orthorhombic Hf2TiN3 (space group Immm)
functional: DFT (PBEsol)
atomic volume: 10.8 Å3/atom

trigonal SnGeSSe3 (space group P3m1), Bi incorporated on the Se sublattice (site 3 of 3), 1 in every 12 substituted
functional: r²SCAN+D3(BJ)
cell length a: 3.696 Å
unit-cell parameter c: 12.60 Å
average nearest-neighbor distance at the 3-coordinate dopant site: 2.854 Å
change in cell volume per atom: 4.269 %

monoclinic ZnWO4, (010) surface plane, film thickness 11.6 Å
functional: DFT (PBE)
E_surf: 0.25 J/m2

triclinic CaGe2O5, neutral missing Ge atom (site 3 of 3), calculated in a cell of 32 atoms
functional: DFT (PBE)
net magnetic moment of the simulation cell (spin only): 4 μB
highest spin moment of any atom: 0.766 μB

ZnSnAsSb (space group R3m)
functional: rev-vdW-DF2
remark: doubtful
DOS near E_F (about ±0.2 eV): 0.049 states/eV per atom

monoclinic H2MnO2 (space group C2/m), Co incorporated on the Mn sublattice, 1 in every 6 substituted
functional: rev-vdW-DF2
calculated largest energy gap near the Fermi level: 0.664 eV
calculated energy of the lowest unoccupied state relative to the highest occupied state: 0.000 eV

monoclinic Ti3CN2 (space group P21/m)
functional: MACE-MPA-0 (machine-learned potential)
formation energy per atom: -1.51 eV per atom

TaAl3, (100) film, about 8 Å thick, with Ga for the outermost Al
functional: DFT (PBEsol)
DOS near E_F (about ±0.2 eV): 0.578 states/eV per atom